Relaxed structures from a DFT study of Ga on Hf's site next to Y on Hf's site in HfZrO4 (Pc); polar orthorhombic phase, Hf and Zr in alternate (001) planes

They can include metastable forms, forms that only their symmetry keeps from distorting, and reference structures, such as a clean host or a free molecule. Many lattices were held, and may come from another functional. Learned potentials proposed many of the starting structures, and made any amorphous part.

A supercell with the defect (1 Ga, 22 Hf, 96 O, 1 Y and 24 Zr atoms, charge -1, net moment 1 μB), relaxed in HSE06:
144
Lattice="-5.2731 -10.1022 5.0861 -5.25 5.0511 -10.1482 5.2808 -5.0511 -10.1641" pbc="T T T"
Zr -0.138 -1.201 -17.756
O -1.39 0.188 -16.465
O -1.449 -4.924 -16.428
O -0.708 -2.209 -15.95
Hf 0.19 -3.881 -15.222
Hf -2.434 -1.169 -15.218
Ga -2.269 -6.171 -15.007
O -3.742 -5.242 -14.07
O -3.811 -0.176 -13.96
O -1.18 0.186 -13.952
O -1.133 -4.874 -13.924
O -1.88 -7.232 -13.369
O -4.535 -2.895 -13.407
O 0.708 -2.875 -13.429
O -1.915 -2.18 -13.425
O -4.494 -7.91 -13.25
Zr -2.764 -8.909 -12.652
Zr -0.116 -6.257 -12.658
Zr -5.389 -6.232 -12.69
Zr -2.758 -3.89 -12.715
Zr 2.491 -3.87 -12.69
Zr -0.142 -1.184 -12.686
Zr -2.777 1.192 -12.676
O -4.038 -10.295 -11.381
O -1.388 -9.935 -11.41
O -4.022 -5.233 -11.438
O 1.212 -5.221 -11.399
O -1.401 -4.864 -11.399
O 3.8 -4.942 -11.448
O -4.034 -0.185 -11.406
O -1.414 0.184 -11.403
O -5.969 -7.236 -10.859
O -0.703 -7.249 -10.858
O -3.338 -2.86 -10.871
O 1.931 -2.848 -10.889
O -5.969 -2.202 -10.9
O -0.709 -2.191 -10.871
O -3.347 2.194 -10.863
O -3.31 -7.936 -10.783
Hf 0.207 -8.934 -10.157
Hf -5.063 -3.865 -10.158
Hf 0.187 -3.868 -10.151
Hf -2.455 -11.279 -10.149
Hf -5.078 -8.925 -10.144
Hf 2.81 -6.254 -10.129
Hf -2.432 -6.226 -10.141
Hf -2.447 -1.181 -10.146
Hf -5.073 1.169 -10.131
O -3.833 -10.29 -8.875
O -1.206 -9.898 -8.904
O -3.825 -5.225 -8.902
O 1.426 -5.225 -8.891
O -6.449 -4.87 -8.887
O -1.189 -4.862 -8.885
O -3.82 -0.187 -8.881
O -6.446 0.164 -8.86
O -1.182 0.17 -8.887
O 4.009 -4.942 -8.835
O -1.938 -12.292 -8.378
O 0.716 -7.891 -8.401
O 3.344 -7.281 -8.353
O 0.725 -2.858 -8.358
O -7.156 -2.206 -8.415
O -4.58 -7.923 -8.333
O -7.196 -7.222 -8.341
O -1.934 -7.2 -8.321
O -4.561 -2.866 -8.346
O -1.92 -2.182 -8.349
O -4.555 2.165 -8.337
Zr -8 -3.878 -7.652
Zr -0.168 -11.254 -7.631
Zr 2.469 -8.958 -7.567
Zr -2.799 -8.903 -7.619
Zr -5.417 -6.242 -7.602
Zr -0.141 -6.238 -7.615
Zr -2.788 -3.861 -7.614
Zr 2.488 -3.879 -7.623
Zr -5.46 -1.189 -7.581
Zr -0.144 -1.182 -7.613
Zr -2.789 1.178 -7.605
O 1.053 -10.102 -6.48
O -9.217 -5.216 -6.36
O -4.07 -10.272 -6.325
O -1.491 -9.858 -6.335
O -4.034 -5.235 -6.342
O 1.221 -5.213 -6.336
O -6.658 -4.864 -6.328
O -1.415 -4.845 -6.329
O -4.074 -0.192 -6.319
O -1.416 0.179 -6.327
O -0.711 -12.165 -5.862
O -3.373 -7.886 -5.795
O 1.907 -7.862 -5.799
O -5.995 -7.246 -5.794
O -0.713 -7.224 -5.8
O -3.392 -2.833 -5.807
O 1.914 -2.845 -5.81
O -8.37 -2.584 -5.83
O -6.065 -2.264 -5.778
O -0.725 -2.2 -5.81
O -3.356 2.189 -5.798
Hf -2.445 -11.258 -5.091
Hf -5.09 -8.919 -5.064
Hf 0.174 -8.922 -5.093
Hf -7.728 -6.215 -5.06
Hf -2.439 -6.23 -5.084
Hf -5.077 -3.915 -5.056
Hf 0.181 -3.866 -5.071
Hf -2.443 -1.181 -5.062
Y 0.137 -13.949 -5.021
O -3.818 -10.275 -3.806
O -1.184 -9.926 -3.816
O -3.82 -5.239 -3.822
O -6.451 -4.89 -3.803
O -1.185 -4.88 -3.813
O -3.806 -0.184 -3.8
O -1.173 0.173 -3.808
O -9.055 -5.271 -3.744
O -1.886 -12.32 -3.319
O -4.557 -7.925 -3.264
O -7.183 -7.26 -3.264
O -1.922 -7.234 -3.282
O -4.544 -2.879 -3.284
O 0.706 -2.86 -3.273
O -1.907 -2.197 -3.294
Zr -2.783 -8.916 -2.532
Zr -5.425 -6.249 -2.521
Zr -0.142 -6.25 -2.542
Zr -2.776 -3.872 -2.545
Zr -0.141 -1.168 -2.503
O -4.054 -10.277 -1.258
O -1.414 -9.918 -1.258
O -4.037 -5.238 -1.279
O -1.403 -4.863 -1.253
O -3.36 -2.852 -0.76
O -3.358 -7.903 -0.721
O -5.987 -7.25 -0.703
O -0.708 -2.197 -0.704
Hf -2.453 -11.283 -0.002
Hf -5.085 -8.922 0.023
Hf -2.449 -6.224 -0.012
O -3.821 -10.268 1.244
O -3.821 -5.228 1.222
O -4.544 -7.925 1.85
